Simulation summary

| Formula | System | Theory | Remark | Principal strain ε_min of the electrode constrained to the film lattice (negative if compressive) [%] | First principal strain ε1 of the electrode lattice-matched to the film (tension positive) [%] |
|---|---|---|---|---|---|
| a shorted capacitor of polar (Pca21) Hf0.5Zr0.5O2 (001) between V(110) electrodes | 8 cation planes thick, ordered alloy, bcc V strained to fit the film, abrupt single-domain model, polarization counted from cubic fluorite | r²SCAN+rVV10 | not checked against measurements | 1.7 | 3.5 |
| slab of Pca2_1 ZrO₂(111) in contact on both sides with the (111) surface of short-circuited nickel electrodes | 6-cation-layer monodomain film, abrupt interfaces, face-centered cubic nickel strained to match, cubic fluorite as the polarization reference | r²SCAN+rVV10 | not checked against measurements | -2.6 | 0.0 |